At the r2SCAN+rVV10 level, Ga substituting for Sn (3-fold site) in Sn3O4 in P21/c (1 in 12) shows an a-axis length of 8.040 Å, a unit cell dimension b of 4.810 Å, a unit-cell edge length c of 5.762 Å, an average of the 3 shortest interatomic distances from the doping site of 1.895 Å and a ΔV/V (per-atom volumes) of -1.726 %. At the r²SCAN level, Pt9Cu2In in P4/mmm shows an a-axis length of 3.924 Å and a unit-cell edge length c of 11.73 Å. According to HSE06, SrMn2F6 in C2/m (remark: not the ground state) has an a-axis length of 10.83 Å, a unit cell dimension b of 4.090 Å, a unit-cell edge length c of 7.511 Å, a density of 3.587 g/cm^3, a mean nearest-neighbour (NN) spacing of 2.120 Å and an angle between the a and c axes of the conventional cell of 119.9 degrees. According to r²SCAN, a substitutional hydrogen impurity at the oxygen site (site 1 of 3) in Ba₃Ga₃Si₂NbO₁₄ in P321 (2.38% H) has an a-axis length of 8.530 Å, a unit-cell edge length c of 5.225 Å, a mean separation between the doped site and its nearest neighbour (NN) of 1.517 Å and a ΔV/V (per-atom volumes) of 0.316 %. At the PBEsol level, SrCr₂P₂ in I4/mmm shows an a-axis length of 3.710 Å and a unit-cell edge length c of 12.40 Å. According to r²SCAN, a substitutional aluminum impurity at the zinc site in ZnSb₂ in P4₃2₁2 (1 in 8) has an a-axis length of 5.976 Å, a unit-cell edge length c of 21.13 Å, an average of the 4 shortest interatomic distances from the doping site of 2.684 Å and a ΔV/V (per-atom volumes) of 0.880 %. At the r²SCAN level, MgGa₂SiAs₄ in I4̄2m shows an a-axis length of 5.768 Å, a unit-cell edge length c of 11.11 Å, a density of 4.416 g/cm^3, a mean nearest-neighbour (NN) spacing of 2.415 Å and a minimum distance between any two atoms of 2.361 Å. At the r²SCAN level, CaAgBi in Cmc2₁ shows an a-axis length of 4.849 Å, a unit cell dimension b of 8.406 Å and a unit-cell edge length c of 7.835 Å.